calcium zinc osmium oxide Ca$_{2}$ZnOsO$_{6}$ (space group P2$_{1}$/c, #14) / r²SCAN / V$_{zz}$(Os): -13.4 ×10²¹ V/m² / η$_{Q}$(Os): 0.54 / magnitude of the Os quadrupole coupling constant: 278 MHz / frequency of the uppermost Os NQR line: 146 MHz
V6Ru5Pt (space group Cmmm) / r²SCAN / V$_{zz}$(Pt): 2.65 ×10²¹ V/m² / η$_{Q}$(Pt): 0.21
RhPt (space group I41/amd) / r²SCAN / V$_{zz}$(Pt): -1.39 ×10²¹ V/m² / η$_{Q}$(Pt): 0.00
mercury iridium bromide HgIrBr$_{6}$ (space group C2/m, #12) / r2SCAN+rVV10 / V$_{zz}$(Hg): 36.3 ×10²¹ V/m² / η$_{Q}$(Hg): 0.35 / magnitude of the Hg quadrupole coupling constant: 340 MHz / frequency of the uppermost Hg NQR line: 173 MHz / V$_{zz}$(Ir): -11.8 ×10²¹ V/m² / η$_{Q}$(Ir): 0.65
IrIn5 (space group Pmma) / r²SCAN / V$_{zz}$(Ir): -7.40 ×10²¹ V/m² / η$_{Q}$(Ir): 0.61 / magnitude of the Ir quadrupole coupling constant: 146 MHz / frequency of the uppermost Ir NQR line: 77.4 MHz
YUPt$_{6}$ intermetallic (space group P4/mmm, #123) / r²SCAN / V$_{zz}$(Y): 0.18 ×10²¹ V/m²
Ca2CuAu2 (space group Immm) / r²SCAN / V$_{zz}$(Au): 29.9 ×10²¹ V/m² / η$_{Q}$(Au): 0.20 / magnitude of the Au quadrupole coupling constant: 395 MHz / frequency of the uppermost Au NQR line: 199 MHz
HgCs$_{2}$B$_{9}$Se$_{9}$ (space group P$\bar{1}$, #2) / r²SCAN / V$_{zz}$(Hg): 58.4 ×10²¹ V/m² / η$_{Q}$(Hg): 0.29 / magnitude of the Hg quadrupole coupling constant: 547 MHz / frequency of the uppermost Hg NQR line: 277 MHz
FePt$_{6}$Au intermetallic (space group P4/mmm, #123) / r²SCAN / V$_{zz}$(Au): 3.87 ×10²¹ V/m² / η$_{Q}$(Au): 0.00 / magnitude of the Au quadrupole coupling constant: 51.2 MHz / frequency of the uppermost Au NQR line: 25.6 MHz
Y3RhIr2In2Sn (space group Amm2) / r²SCAN / V$_{zz}$(Ir): 32.3 ×10²¹ V/m² / η$_{Q}$(Ir): 0.32 / magnitude of the Ir quadrupole coupling constant: 638 MHz / frequency of the uppermost Ir NQR line: 324 MHz
CaIr$_{4}$Sn$_{6}$ intermetallic (space group I$\bar{4}$2m, #121) / r²SCAN / V$_{zz}$(Ir): 6.37 ×10²¹ V/m² / η$_{Q}$(Ir): 0.83
AgAu$_{2}$Zn$_{6}$ intermetallic (space group C2/m, #12) / r²SCAN / V$_{zz}$(Au): 18.4 ×10²¹ V/m² / η$_{Q}$(Au): 0.37 / magnitude of the Au quadrupole coupling constant: 244 MHz / frequency of the uppermost Au NQR line: 125 MHz
Rb3HgF6 (space group P21/c) / r²SCAN / V$_{zz}$(Hg): -22.7 ×10²¹ V/m² / η$_{Q}$(Hg): 0.18 / magnitude of the Hg quadrupole coupling constant: 212 MHz / frequency of the uppermost Hg NQR line: 107 MHz
La$_{3}$Pt$_{2}$Ga$_{3}$ intermetallic (space group Cmcm, #63) / r²SCAN / V$_{zz}$(Pt): 40.2 ×10²¹ V/m² / η$_{Q}$(Pt): 0.08
LiMg$_{4}$PdAu$_{2}$ intermetallic (space group R$\bar{3}$m, #166) / r²SCAN / V$_{zz}$(Pd): -0.14 ×10²¹ V/m² / magnitude of the Pd quadrupole coupling constant: 2.31 MHz / frequency of the uppermost Pd NQR line: 0.694 MHz / V$_{zz}$(Au): -1.26 ×10²¹ V/m²
yttrium iridium sulfide Y$_{6}$IrS$_{5}$ (space group C2/m, #12) / r²SCAN / V$_{zz}$(Ir): 8.20 ×10²¹ V/m² / η$_{Q}$(Ir): 0.30 / magnitude of the Ir quadrupole coupling constant: 162 MHz / frequency of the uppermost Ir NQR line: 82.2 MHz
iridium tantalum oxide IrTaO$_{4}$ (space group I4$_{1}$md, #109) / r²SCAN / V$_{zz}$(Ir): -21.9 ×10²¹ V/m² / η$_{Q}$(Ir): 0.41 / magnitude of the Ir quadrupole coupling constant: 431 MHz / frequency of the uppermost Ir NQR line: 222 MHz / η$_{Q}$(Ta): 0.87
lanthanum silver gold germanide La$_{2}$AgAuGe$_{2}$ (space group P3m1, #156) / r²SCAN / V$_{zz}$(Au): 42.2 ×10²¹ V/m² / η$_{Q}$(Au): 0.00 / magnitude of the Au quadrupole coupling constant: 558 MHz / frequency of the uppermost Au NQR line: 279 MHz
Ni$_{2}$AuZn$_{8}$ intermetallic (space group C2/m, #12) / r²SCAN / V$_{zz}$(Au): -10.2 ×10²¹ V/m² / η$_{Q}$(Au): 0.05
SrCa$_{3}$Cu intermetallic (space group Pm$\bar{3}$m, #221) / r²SCAN / V$_{zz}$(Ca): -3.58 ×10²¹ V/m² / magnitude of the Ca quadrupole coupling constant: 3.54 MHz / frequency of the uppermost Ca NQR line: 0.758 MHz
Ti$_{5}$NbPt$_{2}$ intermetallic (space group P$\bar{4}$m2, #115) / r²SCAN / V$_{zz}$(Pt): 3.02 ×10²¹ V/m² / η$_{Q}$(Pt): 0.39
BaLaSn2 (space group Cmcm) / r²SCAN / V$_{zz}$(Ba): -5.18 ×10²¹ V/m² / η$_{Q}$(Ba): 0.07 / magnitude of the Ba quadrupole coupling constant: 29.6 MHz / frequency of the uppermost Ba NQR line: 14.8 MHz / V$_{zz}$(La): 8.10 ×10²¹ V/m² / η$_{Q}$(La): 0.52
strontium copper gold antimonide Sr$_{2}$Cu$_{4}$AuSb$_{3}$ (space group P$\bar{4}$m2, #115) / r²SCAN / V$_{zz}$(Au): 23.0 ×10²¹ V/m² / η$_{Q}$(Au): 0.00
Cs2BaOs3O12 (space group R-3m) / r²SCAN / V$_{zz}$(Os): -26.9 ×10²¹ V/m² / η$_{Q}$(Os): 0.33 / magnitude of the Os quadrupole coupling constant: 560 MHz / frequency of the uppermost Os NQR line: 285 MHz
PtCu$_{5}$Al$_{2}$ intermetallic (space group Pbam, #55) / r²SCAN / V$_{zz}$(Pt): -10.3 ×10²¹ V/m² / η$_{Q}$(Pt): 0.91
gadolinium platinum silicide Gd$_{3}$Pt$_{2}$Si$_{4}$ (space group C2/m, #12) / r²SCAN / V$_{zz}$(Pt): 29.5 ×10²¹ V/m² / η$_{Q}$(Pt): 0.01
scandium titanium gold oxide Sc$_{2}$TiAuO (space group P4/mmm, #123) / r²SCAN / V$_{zz}$(Au): 6.04 ×10²¹ V/m² / η$_{Q}$(Au): 0.00 / magnitude of the Au quadrupole coupling constant: 79.9 MHz / frequency of the uppermost Au NQR line: 40.0 MHz
Sr$_{2}$PdPt$_{2}$ intermetallic (space group Immm, #71) / r²SCAN / V$_{zz}$(Pt): 28.1 ×10²¹ V/m² / η$_{Q}$(Pt): 0.87
BaIr3Zn2 (space group P6/mmm) / r²SCAN / V$_{zz}$(Ir): -24.0 ×10²¹ V/m² / η$_{Q}$(Ir): 0.24
BaPt$_{4}$In$_{4}$ intermetallic (space group P4$_{2}$/nmc, #137) / r²SCAN / V$_{zz}$(Pt): -19.4 ×10²¹ V/m² / η$_{Q}$(Pt): 0.30
Ag2HgGeTe4 (space group I-4) / r2SCAN+rVV10 / V$_{zz}$(Hg): -2.11 ×10²¹ V/m² / η$_{Q}$(Hg): 0.00 / magnitude of the Hg quadrupole coupling constant: 19.7 MHz / frequency of the uppermost Hg NQR line: 9.87 MHz
CaAu2Zn2Ga2 (space group R-3m) / r²SCAN / V$_{zz}$(Au): 10.7 ×10²¹ V/m² / η$_{Q}$(Au): 0.00 / magnitude of the Au quadrupole coupling constant: 142 MHz / frequency of the uppermost Au NQR line: 70.9 MHz